DFT results

## a-In-Zn-O (cation ratio In:Zn = 1:1), Zn atom (bonded to 4 O; 3.64 Å from the defect) at an O vacancy holding one H (charge -1; as H on metal; the missing O was bonded to 1 In and 2 Zn; nearest metals Zn at 1.7 Å, Zn at 1.9 Å, In at 2.1 Å, Zn at 3.3 Å and Zn at 3.5 Å)
LAK on r²SCAN geometries results
remark: such values missed their lab check; a learned potential made the glass; it may ionize in a larger cell; metals trap two of the electrons, and in HSE06 such forms are almost never as stable as charge +1; the sign means little, as η is near 1
QCC C_Q for Zn-67: -20.5 MHz

## amorphous In-Ga-Zn oxide (In:Ga:Zn = 3:1:2), Zn atom (bonded to 6 O; 3.52 Å from the defect) at an O vacancy holding two H (charge 0; as two H on metals; the missing O was bonded to 1 In and 2 Zn; nearest metals Zn at 2.0 Å, In at 2.0 Å, Zn at 2.3 Å, In at 3.2 Å and Ga at 3.5 Å)
HSE06 on r²SCAN geometries results
remark: such values missed their lab check; a learned potential made the glass
QCC C_Q for Zn-67: 12.0 MHz

## a-In-Zn-O (cation ratio In:Zn = 1:2), Zn atom (bonded to 4 O; 3.44 Å from the defect) at an O vacancy (charge +2; the missing O was bonded to 2 In and 1 Zn; nearest metals In at 2.1 Å, Zn at 2.2 Å, In at 2.3 Å, Zn at 2.6 Å and Zn at 3.2 Å)
DFT (r2SCAN) results
remark: such values missed their lab check; a learned potential made the glass
QCC C_Q for Zn-67: 23.3 MHz
EFG asymmetry parameter η: 0.49

## a-Ga-Zn-O (cation ratio Ga:Zn = 1:2), Zn atom (bonded to 4 O; 3.81 Å from the defect) at an O vacancy holding one H (charge +1; as H on metal; the missing O was bonded to 1 Ga and 3 Zn; nearest metals Ga at 1.8 Å, Zn at 2.3 Å, Zn at 2.4 Å, Zn at 2.5 Å and Zn at 3.6 Å)
LAK on r²SCAN geometries results
remark: such values missed their lab check; a learned potential made the glass
QCC C_Q for Zn-67: 16.1 MHz